[r2SCAN+rVV10 on rev-vdW-DF2 geometries] single Sc atom on S-deficient freestanding monolayer 1H-TaS2, one S atom removed from the top surface (remark: this method missed its lab check; noisy, as this method makes the sheet falsely magnetic): energy relative to the free atom (at the transition state for passing through) = -2.85 eV, energy relative to an adatom on the pristine sheet (at the transition state for passing through) = 3.42 eV
[HSE06 hybrid DFT] cubic boron nitride, vacant B site (Va_B), charge -2, spin 1/2, about C3v symmetry, nucleus: B with 4 N at 1.56 to 1.57 Å, 2.86 Å from the atom with the most spin, mean of 3 alike (remark: in a test radical the isotropic part was over 25% off the all-electron value): principal ¹¹B hyperfine value (smallest in size) = -0.55 MHz, principal ¹¹B hyperfine value (middle in size) = -2.70 MHz, principal ¹¹B hyperfine value (largest in size) = -3.17 MHz, core-polarization part of the isotropic ¹¹B hyperfine coupling = 0.23 MHz
[optB88-vdW//rev-vdW-DF2] conversion of adsorbed CH3C(C)NCHC and adsorbed oxygen into adsorbed CH2C(C)NCHC and adsorbed OH on Ni(111) (remark: not checked against measurements): reaction energy (each species adsorbed separately) = 0.90 eV
[transition-state theory on rev-vdW-DF2//r2SCAN+rVV10] bare W(110), reaction Mo(CO)6 → Mo(CO)5* + CO* at a full inhibitor layer of aniline (bound by aniline → C6H6N* + ½ H2; 2.0 per nm²), 1.48 nm² cell, gas at 10 Pa (remark: not checked against measurements; an upper limit; other bonds change too; with estimated vibrations): log10 of the net rate per site in s⁻¹, ignoring competing reactions (150 °C) = 4.2, log10 of the net rate per site in s⁻¹, ignoring competing reactions (250 °C) = 4.2, log10 of the net rate per site in s⁻¹, ignoring competing reactions (350 °C) = 4.1
[HSE06 hybrid DFT] B4 zinc oxide, Mn-for-Zn substitution (Mn_Zn), charge +1, spin 2, about Cs symmetry, nucleus: Zn with 4 O at 1.95 to 2.00 Å, 3.28 Å from the atom with the most spin: quadrupole coupling eQVzz/h of ⁶⁷Zn = 11.2 MHz, field-gradient asymmetry η = 0.24, net spin on the atom (in its Voronoi cell) = 0.005 electrons, net s spin on the atom (in its PAW sphere) = 0.001 electrons, net p spin on the atom (in its PAW sphere) = 0.002 electrons, net d spin on the atom (in its PAW sphere) = 0.001 electrons
[PBE0-D3(BJ)//ωB97X-D3(BJ)] the gas-phase dissociative ionization e⁻ + SbF2Br → SbF2 + Br⁺ + 2 e⁻ (remark: not checked against measurements): thermochemical threshold energy at 0 K = 14.80 eV
[r2SCAN-D4//ωB97X-D3(BJ)] the gas-phase protolysis SiCl4 + HI → SiCl3I + HCl (remark: the same calculation in ωB97M-V missed its lab check on activation energies): activation enthalpy at 298 K (from separated reactants, singlet path) = 161.4 kJ/mol
[HSE06 hybrid DFT] sinoite (disilicon dinitride oxide), Cu-for-Si substitution (Cu_Si), charge -2, spin 1/2, about C1 symmetry, nucleus: N with 2 Si at 1.65 Å and 1 Cu at 1.89 Å, 1.89 Å from the atom with the most spin: principal ¹⁴N hyperfine value (smallest in size) = 4.32 MHz, principal ¹⁴N hyperfine value (middle in size) = 5.08 MHz, principal ¹⁴N hyperfine value (largest in size) = 15.5 MHz, core-polarization part of the isotropic ¹⁴N hyperfine coupling = -3.17 MHz